Simulation summary

crystal	symmetry	case	method	remark	E_surf [J m⁻²]
Al1 Mn1 Pt2	P4/mmm	(110)-oriented surface, film thickness 16.1 Å	HSE06 hybrid DFT	not the ground state; doubtful: it includes the strain energy of another functional's geometry	1.61
Fe1 Mo1 Ta2	Fm-3m	(110)-oriented surface, film thickness 6.6 Å	DFT-LDA	doubtful: it includes the strain energy of another functional's geometry	3.14
BaSrF2	R-3m	(11-20) surface, 8.8 Å film	r2SCAN meta-GGA	-	0.40
Ir3 Y1	C2/m	(100)-oriented surface, film thickness 4.3 Å	optPBE-vdW	doubtful: it includes the strain energy of another functional's geometry	2.06
Nb5Pd4As4	I4/m	(110) surface, 7.4 Å film	HSE06 hybrid DFT	doubtful: it includes the strain energy of another functional's geometry	1.36
Ag2 Mg6 Pt1	P-3m1	(10-11)-oriented surface, film thickness 3.7 Å	WC	doubtful: it includes the strain energy of another functional's geometry	1.12
As1 Li1 Rb2	Cmcm	(010)-oriented surface, film thickness 12.3 Å	DFT (PBEsol)	-	0.55
HgZn2Te3	Imm2	(010) surface, 13.2 Å film	vdW-DF3-opt2	-	0.38
anticotunnite Li2O	-	(001)-oriented surface, film thickness 8.7 Å	DFT (PBEsol)	-	0.66
Cs3NaTe4	Immm	(010) surface, 16.1 Å film	MACE-MPA-0 (machine-learned potential)	-	0.25
Ag4 Cu1 S2	R-3m	(0001)-oriented surface, film thickness 7.1 Å	PET-MAD-S 1.6 (machine-learned potential)	-	0.17
Au2 Mg4 Sn1	R-3m	(10-11)-oriented surface, film thickness 11.9 Å	HSE06 hybrid DFT	doubtful: it includes the strain energy of another functional's geometry	0.79
Ir3 Rh1	P63/mmc	(0001)-oriented surface, film thickness 4.4 Å	r2SCAN meta-GGA	-	2.33
La3Zn2Al	P4/mmm	(110) surface, 5.2 Å film	BEEF-vdW	doubtful: it includes the strain energy of another functional's geometry	0.88
WCr8	I4/mmm	(110) surface, 18.2 Å film	DFT (PBEsol)	-	3.67
Mg1 O4 S1	I41/amd	(110)-oriented surface, film thickness 7.0 Å	HSE06 hybrid DFT	-	0.39
TaPd2	I4/mmm	(001) surface, 4.2 Å film	r2SCAN+SOC	-	2.22
Ge1 Ni1 V1	Pnma	(001)-oriented surface, film thickness 14.0 Å	WC	doubtful: it includes the strain energy of another functional's geometry	2.25
In3Al2P4As	Imm2	(010) surface, 8.1 Å film	PET-OMat-S (machine-learned potential)	-	0.66
Y2PdGe	P21/m	(100) surface, 10.8 Å film	DFT (PBEsol)	-	0.98
ordered Mg0.2Cd0.6Zn0.2Te	R3m	(11-20)-oriented surface, film thickness 6.8 Å	DFT (PBEsol)	-	0.31
N2 P1 Sn1 Ti4	P-6m2	(11-20)-oriented surface, film thickness 7.8 Å	r2SCAN meta-GGA	-	1.76
Cu4 In1 Pd7	P-1	(001)-oriented surface, film thickness 6.6 Å	SevenNet-0 (machine-learned potential)	-	1.49
Bi1 Ca1 Cu1	P-62m	(10-10)-oriented surface, film thickness 18.6 Å	vdW-DF3-opt1	doubtful: it includes the strain energy of another functional's geometry	0.80
La2 Ni1	C2/m	(110)-oriented surface, film thickness 14.0 Å	DFT (PBEsol)	doubtful: the cells may differ in a second way, such as a distortion that only some of them made, so their differences needn't come from the stated change	0.96
Ge3 Sc1	Cmcm	(001)-oriented surface, film thickness 9.5 Å	DFT-LDA	doubtful: it includes the strain energy of another functional's geometry	1.31
Ge4 Hf1 Sc1	Amm2	(010)-oriented surface, film thickness 3.8 Å	r2SCAN meta-GGA	-	1.39
Na5GaGe2	P21/m	(100) surface, 11.1 Å film	r2SCAN+SOC	doubtful: it includes the strain energy of another functional's geometry	0.38
Hf5 Ir6 Mg1	Immm	(001)-oriented surface, film thickness 13.0 Å	PET-OMat-S (machine-learned potential)	-	1.79
Mo1 O6 Rh2	P42/mnm	(001)-oriented surface, film thickness 13.5 Å	PET-OMat-S (machine-learned potential)	-	1.54
Cl1 N2 Sr2	C2/c	(010)-oriented surface, film thickness 4.1 Å	PET-OMat-S (machine-learned potential)	-	0.60
Ir1 Ru3	P-6m2	(11-20)-oriented surface, film thickness 5.4 Å	r2SCAN meta-GGA	-	3.56